Calculated properties

With RPBE//rev-vdW-DF2, we obtain for the Ni(CH₂CHCH₂)₂* → Ni(CH₂CHCH₂)(CH₂CCH₂)* + H* step on Si-terminated NiSi₂(111) at a CH₂CHCH₂ precoverage of 5.2 nm⁻² (surface cell area 1.15 nm²) (remark: the layer has a lower arrangement that the search missed; the surface itself rearranges; the search may have missed a lower arrangement of the layer) a TS energy vs. gas-phase reactant of 4.07 eV.

With r2SCAN on HSE06 geometries, we obtain for the complex formed by an aluminum atom occupying an indium lattice site and a magnesium atom occupying an indium lattice site in bixbyite diindium trioxide (charge 0, spin 1/2, on the In site with 6 O at a mean 2.18 Å and the In site with 6 O at a mean 2.19 Å, about C1 symmetry, nucleus: In with 6 O at 2.10 to 2.28 Å, 4.67 Å from the atom with the most spin) (remark: a lower, rearranged state exists; the isotropic part lacks core polarization) a ¹¹⁵In isotropic hyperfine constant of -71.6 MHz and a b(¹¹⁵In) (A∥ = a + 2b) of 3.64 MHz.